First-principles data

- Al₆CuIr₃ (P3m1, no. 156), (0001) in-plane biaxial strain of +2%: DFT (r2SCAN) strain normal to the (0001) plane -1.266 %
- Ni₃Co₃Fe (P6₃/m, no. 176), (0001) in-plane biaxial strain of -2.4%: DFT-PBEsol strain normal to the (0001) plane 1.397 %
- PtSnZrS₆ (P3m1, no. 156), (0001) in-plane biaxial strain of +0.5%: HSE06+D3 strain normal to the (0001) plane -0.378 %
- Sr2LaFe3O9 (P-3m1), +0.5% biaxial strain in the (0001) plane: DFT (r2SCAN) strain normal to the (0001) plane -0.267 %
- hcp Ru (P63/mmc), +0.8% biaxial strain in the (0001) plane: DFT (r2SCAN) strain normal to the (0001) plane -0.471 %
- Al₃CuLiNiY₃ (P6̄2c, no. 190), (0001) in-plane biaxial strain of +0.8%: DFT (r2SCAN) strain normal to the (0001) plane -0.741 %
- SnPb₅S₅Te (P3m1, no. 156), (0001) in-plane biaxial strain of -1.5%: r²SCAN+rVV10 strain normal to the (0001) plane 1.631 %
- Te₃As₄ (R3̄m, no. 166), (0001) in-plane biaxial strain of -1.2%: r²SCAN+D3(BJ) strain normal to the (0001) plane 1.927 %
- AlGa₆AsSb₆ (R3m, no. 160), (0001) in-plane biaxial strain of +1%: DFT (r2SCAN) strain normal to the (0001) plane -0.458 %
- Y₂LaB₆ (R3̄m, no. 166), (0001) in-plane biaxial strain of +3%: DFT (r2SCAN) strain normal to the (0001) plane -2.225 %
- NbNi2 (P63/mmc), -2% biaxial strain in the (0001) plane: DFT (r2SCAN) strain normal to the (0001) plane 1.536 %
- Ni₇W₆ (R3̄m, no. 166), (0001) in-plane biaxial strain of +0.5%: DFT (r2SCAN) strain normal to the (0001) plane -0.339 %
- ZnHgSSe (R3m, no. 160), (0001) in-plane biaxial strain of +1.5%: DFT-PBEsol strain normal to the (0001) plane -1.146 %
- NiPt3O8 (P-3m1), +0.75% biaxial strain in the (0001) plane: r²SCAN+rVV10 strain normal to the (0001) plane -0.975 %
- Al₆PtCoNb₄ (P3̄m1, no. 164), (0001) in-plane biaxial strain of -0.8%: DFT (r2SCAN) strain normal to the (0001) plane 0.584 %
- Mg7S5Se2 (R-3m), -0.8% biaxial strain in the (0001) plane: hybrid DFT (HSE06) strain normal to the (0001) plane 0.429 %
- In₃Co₄Mn (R3̄m, no. 166), (0001) in-plane biaxial strain of +1%: DFT-PBEsol strain normal to the (0001) plane -0.624 %
- InAl3SbAs3 (P3m1), -1% biaxial strain in the (0001) plane: hybrid DFT (HSE06) strain normal to the (0001) plane 0.469 %
- delafossite GaAgO₂ (R3̄m, no. 166), (0001) in-plane biaxial strain of +1.5%: hybrid DFT (HSE06) strain normal to the (0001) plane -0.508 %
- Rb₃SbF₆ (R3, no. 146), (0001) in-plane biaxial strain of -1%: hybrid DFT (HSE06) strain normal to the (0001) plane 1.140 %
- Ni₃MgLi₂H₉ (P3̄m1, no. 164), (0001) in-plane biaxial strain of -3%: DFT (r2SCAN) strain normal to the (0001) plane 2.682 %
- AlCu₂Ti (P6₃/mmc, no. 194), (0001) in-plane biaxial strain of +0.75%: DFT (r2SCAN) strain normal to the (0001) plane -0.381 %
- Sn₃S₃Se₂Te (P3m1, no. 156), (0001) in-plane biaxial strain of -0.8%: r²SCAN+D3(BJ) strain normal to the (0001) plane 0.653 %